Simulation summary

monoclinic MgPb5SSe5 (P2/m) | hybrid DFT (HSE06) | lattice constant a: 7.412 Å | lattice constant b: 4.260 Å | lattice constant c: 10.44 Å | density: 7.491 g/cm³ | mean distance to the nearest neighbour: 2.932 Å | β of the conventional cell: 90.17 °
monoclinic Au2Rb2Te4Th (C2/m) | mTASK | calculated band gap: 1.81 eV
monoclinic SSe2Sn4Te (P2/m) | DFT (r2SCAN) | density: 5.909 g/cm³ | mean distance to the nearest neighbour: 2.998 Å | lattice constant a: 7.417 Å | lattice constant b: 4.288 Å | lattice constant c: 7.430 Å | β of the conventional cell: 109.5 °
monoclinic Ge5SSeTe3 (Cm), +2% (001) biaxial strain | optB86b-vdW | energy relative to the unstrained cell: 3.812 meV/atom | mean in-plane stress, positive in tension: 1.195 GPa
monoclinic Br4CaI2Th (C2) | rVV10 | volume: 38.2 Å³/atom
orthorhombic GeNi, ε_[001] = +2%, uniaxial | hybrid DFT (HSE06) | density of states within about 0.2 eV of the Fermi level: 0.216 states/eV per atom | energy relative to the unstrained cell: 1.999 meV/atom | uniaxial stress, positive in tension: 2.741 GPa
Sc4Bi2AsTe (Cmmm) | SG4 | energy of formation: -1.00 eV/atom
monoclinic Cu2GaInO4 (C2/m) | hybrid DFT (HSE06) | calculated smallest direct gap: 2.157 eV
orthorhombic Br3Cl3STl2 (Fmm2) | hybrid DFT (HSE06) | energy of formation: -0.47 eV/atom
Pt2CoNi (C2/m) | DFT (r2SCAN) | energy of formation: -0.09 eV/atom
monoclinic BrTeTl3 (C2/m), -1.5% (100) biaxial strain | SevenNet-l3i5 (machine-learned potential) | energy relative to the unstrained cell: 0.831 meV/atom | mean in-plane stress, positive in tension: -0.231 GPa
half-Heusler GePdZr | vdW-DF2 | lowest optical phonon at the zone centre (negative if imaginary): 163.1 cm⁻¹
Bi4Se2S (R-3m) | HSE06+D3(BJ) (remark: without LO-TO splitting) | top optical phonon: 225 cm-1
tetragonal Ba2BrInO3 (P4/nmm), +2% (001) biaxial strain | PBEsol+D3(BJ) | volume: 19.7 Å³/atom
rhombohedral RuZr (R-3m) | DFT (r2SCAN) | elastic Debye temperature: 400.9 K
orthorhombic C3TaTiV (Imm2) | SevenNet-l3i5 (machine-learned potential) | energy of formation: -0.67 eV/atom
monoclinic AlIS (C2/m) | HSE06+D3(BJ) | calculated smallest direct gap: 2.662 eV
tetragonal CuNiW2 (P4/mmm) | DFT (PBEsol) (remark: without LO-TO splitting) | top optical phonon: 249 cm-1
BaCaSe2 (P4/mmm) | DFT-LDA | volume: 30.1 Å³/atom
rhombohedral HfP2Sr (R-3m) | hybrid DFT (HSE06) | energy of formation: -1.35 eV/atom
HfAg2In (F-43m) | hybrid DFT (HSE06) | calculated band gap: 0.00 eV
monoclinic NTi2Zn (C2/m) | WC | density of states within about 0.4 eV of the Fermi level: 0.605 states/eV per atom
ZnInAsSe (R3m), -1% biaxial strain in the (0001) plane | DFT (r2SCAN) | volume: 25.5 Å³/atom
orthorhombic Ge3SeTe2 (Immm) | BLYP | calculated band gap: 0.27 eV